Calculated properties

According to r²SCAN, Co2FeB3 (110) (space group Pnma, no. 62) has a surface energy of 2.44 J/m2.
At the r²SCAN+rVV10 level, Zn2PtLi (331) (space group Fm-3m, no. 225) shows a surface energy of 1.40 J/m2.
According to r²SCAN, Ti3BN (101) (space group Pnma, no. 62) has a surface energy of 2.87 J/m2.
At the r²SCAN+rVV10 level, ordered NbSe0.25S1.75 (0001) (space group P-3m1, no. 164) shows a surface energy of 0.19 J/m2.